DFT results

With PBEsol on HSE06 geometries, we obtain for a Sn-on-Hf substitution adjacent to a W-on-Hf substitution (Sn(Hf)–W(Hf)) in m-hafnium oxide (charge -2, spin 1, about C1 symmetry, nucleus: O with 1 W at 1.99 Å, 1 Hf at 2.04 Å and 1 Sn at 2.28 Å, 1.99 Å from the atom with the most spin) an isotropic ¹⁷O HFCC of 0.92 MHz, an electron–nuclear dipolar coupling constant T for ¹⁷O (A∥ = A_iso + 2T) of -2.50 MHz and a Voronoi spin population of the atom of 0.070 electrons.
Calculations on C on O's site next to Y on Al's site in alpha-Al2O3 (space group R-3c) (charge -1, spin 1/2, about C1 symmetry, nucleus: O with 3 Al at 1.81 to 1.95 Å and 1 Y at 2.12 Å, 4.2 Å from the atom with the most spin) with r2SCAN on HSE06 geometries (remark: in a test radical the isotropic part was over 25% off the all-electron value) yield an isotropic ¹⁷O HFCC of -11.0 MHz and an electron–nuclear dipolar coupling constant T for ¹⁷O (A∥ = A_iso + 2T) of -3.15 MHz.
Calculations on a Ta-on-Zr substitution (Ta(Zr)) in monoclinic zirconia (charge 0, spin 1/2, about C1 symmetry, nucleus: O with 1 Ta at 2.12 Å and 3 Zr at 2.16 to 2.27 Å, 2.12 Å from the atom with the most spin) with DD-PBE0 on HSE06 geometries yield an isotropic ¹⁷O HFCC of 1.35 MHz, an electron–nuclear dipolar coupling constant T for ¹⁷O (A∥ = A_iso + 2T) of -3.03 MHz and a Voronoi spin population of the atom of 0.032 electrons.
With PBEsol on HSE06 geometries, we obtain for a La-on-Hf substitution adjacent to interstitial H (La(Hf)–Hᵢ) in HfZrO₄ (HZO) (space group #7) (polar orthorhombic phase, Hf and Zr in alternate (001) planes, charge -1, spin 1/2, about C1 symmetry, nucleus: O with 1 H at 1.02 Å, 1 Hf at 2.09 Å, 1 Zr at 2.22 Å and 1 La at 2.48 Å, 3.51 Å from the atom with the most spin) (remark: this charge is never the stable one) an isotropic ¹⁷O HFCC of -64.6 MHz, an electron–nuclear dipolar coupling constant T for ¹⁷O (A∥ = A_iso + 2T) of -10.1 MHz, a ¹⁷O C_Q of -5.98 MHz and a Voronoi spin population of the atom of 0.062 electrons.
Calculations on a Fe-on-Ga substitution adjacent to a S-on-O substitution (Fe(Ga)–S(O)) in monoclinic gallium oxide (charge 0, spin 5/2, on the O site with 3 Ga at a mean 1.91 Å and the Ga site with 6 O at a mean 2.00 Å, about C1 symmetry, nucleus: O with 2 Ga at 1.84 Å and 1 Fe at 1.94 Å, 1.94 Å from the atom with the most spin) with HSE yield an isotropic ¹⁷O HFCC of -16.2 MHz, an electron–nuclear dipolar coupling constant T for ¹⁷O (A∥ = A_iso + 2T) of -1.70 MHz, a ¹⁷O C_Q of 5.73 MHz, a quadrupole asymmetry parameter of 0.23, a Voronoi spin population of the atom of 0.121 electrons and an atomic s spin population ρ_s (PAW sphere) of 0.009 electrons.
With r2SCAN on HSE06 geometries, we obtain for a Cd-on-Mg substitution (Cd(Mg)) in B1 magnesium oxide (charge +1, spin 1/2, about D2h symmetry, nucleus: O with 6 Mg at 2.09 to 2.12 Å, 2.94 Å from the atom with the most spin, mean of 4 alike) (remark: in a test radical the isotropic part was over 25% off the all-electron value) an isotropic ¹⁷O HFCC of -1.52 MHz and an electron–nuclear dipolar coupling constant T for ¹⁷O (A∥ = A_iso + 2T) of -2.28 MHz.